First-principles data

Q: What does r2SCAN+rVV10 give for the (113) facet of red mercury diiodide (terminated by I over Hg)?
A: The surface energy γ is 0.22 J m⁻².

Q: What does r²SCAN give for the (001) surface of Pb(OH)Cl (space group Pnma) (ending in Cl over H)?
A: The surface energy γ is 0.21 J m⁻².

Q: What does r²SCAN give for the (001) facet of tetragonal RuV2 (space group I4/mmm) (terminated by a half layer of Ru over V)?
A: The surface energy γ is 3.22 J m⁻².

Task: estimate the r²SCAN result for the (100) facet of tetragonal Ba3SiO5 (tribarium silicate) (space group I4/mcm) (terminated by Ba over 2 O).
Answer: surface energy γ 0.78 J m⁻²

Task: estimate the r²SCAN result for the (116) facet of tetragonal MoLa2O6 (space group I4_1/acd) (terminated by O over 2 O).
Answer: surface energy γ 0.60 J m⁻²

Q: What does r²SCAN give for the (10-10) facet of GaCr2N MAX phase (terminated by Ga over 2 Cr)?
A: The surface energy γ is 1.48 J m⁻².

Q: What does r2SCAN+rVV10 give for the (11-2) facet of monoclinic SbSe2 (space group C2/m) (terminated by SbSe2 over SbSe2)?
A: The surface energy γ is 0.31 J m⁻².

Task: estimate the r²SCAN result for the (210) surface of TiFeP (space group Pnma) (ending in P over Ti).
Answer: surface energy γ 1.71 J m⁻²

Task: estimate the r²SCAN result for the (10-2) facet of monoclinic PrSc3(BO3)4 (praseodymium scandium borate) (space group C2/c) (terminated by a half layer of B4O12 over PrSc3).
Answer: surface energy γ 1.42 J m⁻²

Task: estimate the r2SCAN+rVV10 result for the (100) facet of orthorhombic silicon(IV) selenide (space group Ibam) (terminated by Se over Si).
Answer: surface energy γ 0.14 J m⁻²

Q: What does r2SCAN+rVV10 give for the (201) surface of Sr4SeS3 (space group C2/m) (ending in half a plane of Se over Sr)?
A: The surface energy γ is 0.84 J m⁻².

Task: estimate the r2SCAN+rVV10 result for the (10-10) facet of trigonal Zn2SrSb2 (space group P-3m1) (terminated by a half layer of Sr over ZnSb).
Answer: surface energy γ 0.70 J m⁻²

Task: estimate the r²SCAN result for the (001) surface of YPdAl2 (space group Cmcm) (ending in Al over YPd).
Answer: surface energy γ 1.73 J m⁻²

Task: estimate the r²SCAN result for the (0001) facet of hexagonal Ru3LaB2 (space group P6/mmm) (terminated by a half layer of Ru over LaB2).
Answer: surface energy γ 2.21 J m⁻²

Q: What does r²SCAN give for the (010) facet of orthorhombic PrP3O9 (praseodymium metaphosphate) (space group C222_1) (terminated by 2 O over 2 P)?
A: The surface energy γ is 0.73 J m⁻².

Q: What does r²SCAN give for the (131) facet of orthorhombic Al2Mn (space group Cmcm) (terminated by Al2Mn over Al2Mn)?
A: The surface energy γ is 1.26 J m⁻².